Compound & Symmetry & Theory & Remark & Magnetic moment per atom [μB per atom] \\
\hline
Ba2SrWO6 & F-43m & DFT (r2SCAN) & - & 0.00 \\
BaZnAs & I-4m2 & DFT (r2SCAN) & - & 0.00 \\
HfTi2Ni9 & P4/mmm & DFT (r2SCAN) & - & 0.00 \\
Ag2Ni2TiO5 & Pm & r²SCAN+U & the magnetic order is undecided & 0.20 \\
KNiO2 & Pna21 & r²SCAN+U & - & 0.00 \\
Sr2Ni5O12 & C2/m & r²SCAN+rVV10 & - & 0.00 \\
NaAuCO3 & P4/mcc & DFT (r2SCAN) & - & 0.00 \\
Na4NiPtP4 & C2/m & DFT (r2SCAN) & - & 0.00 \\
iron antimonate & Pnc2 & r²SCAN+U & - & 0.00 \\
Ta4Nb2Si2B & Amm2 & DFT (PBE) & - & 0.00 \\
Ra2BaAsAt3 & Pmmm & DFT (r2SCAN) & - & 0.00 \\
TiVGaN & P-3m1 & DFT (r2SCAN) & - & 0.00 \\
AgRhF4 & P-42_1m & r²SCAN+rVV10 & - & 0.00 \\
Mg7Ni5O9(OH)3F3 & P3m1 & r²SCAN+U & the magnetic order is undecided & 0.00 \\
ZrMn2N & P4/mmm & r²SCAN+rVV10 & - & 0.15 \\
Ti3V3Sn2 & R32 & DFT (r2SCAN) & - & 0.00 \\
NiHfTa2O8 & Cm & DFT (PBE) & - & 0.00 \\
Rb4SnSeCl4 & P2_1/m & r²SCAN+rVV10 & - & 0.00 \\
KCuFe2Se4 & P2/c & DFT (r2SCAN) & - & 0.00 \\
Mn4CoB2P & I4/mcm & DFT (r2SCAN) & - & 1.54 \\
Rb2TlCrF6 & Fm-3m & r²SCAN+U & - & 0.00 \\
Li2CaAs2 & I4/mmm & HSEsol & - & 0.00 \\
TiBr2F & P42/mmc & r²SCAN+rVV10 & the magnetic order is undecided & 0.25 \\
SrCaPt & F-43m & DFT (PBE) & - & 0.00 \\